Calculated properties

According to HSE06-D3(BJ)//r2SCAN+rVV10, the etch step (*O)3Zr(OH) + HCl(g) → (*O)3ZrCl + H2O(g) (HCl replacing OH; Zr in place of the reacting Si atom) on (101) surface of α-cristobalite SiO$_{2}$ with a single-silanol density of 4.9 nm⁻² (1.63 nm² surface cell) (remark: not checked against measurements) has an E$_{ads}$ = E(surface + reactant) − E(surface) − E(reactant) of -0.54 eV.